{"compound": "RuAl(110)/FE-Hf₀.₅Zr₀.₅O₂(001) (Pca2_1)/RuAl(110) junction at zero bias (short circuit)", "system": "8 cation planes thick, ordered alloy, CsCl-type RuAl strained to fit the film, abrupt single-domain model, polarization counted from cubic fluorite, with 1/2 H added for each outermost cation at its top interface, polarized toward the top interface, at the interface that the polarization points away from", "method": "r2SCAN+rVV10", "remark": "not checked against measurements", "number of contacts per unit area between film Zr and electrode Ru atoms [per nm²]": 6.3, "length of the shortest contact between zirconium in the film and ruthenium in the electrode [angstrom]": 2.72, "average length of interfacial contacts between Zr atoms of the film and Ru atoms of the electrode [angstrom]": 3.27, "number of contacts per unit area between film Hf and electrode Ru atoms [per nm²]": 6.3, "length of the shortest contact between hafnium in the film and ruthenium in the electrode [angstrom]": 2.77, "average length of interfacial contacts between Hf atoms of the film and Ru atoms of the electrode [angstrom]": 3.32}